Bi2O2Te (space group I4/mmm) | WC | electronic density of states near the Fermi level (within about 0.4 eV): 0.072 states/eV per atom
Gd3ZrO (space group P-4m2, #115) | PBEsol | electronic density of states near the Fermi level (within about 0.4 eV): 1.063 states/eV per atom | maximum site-projected spin moment: 6.941 μB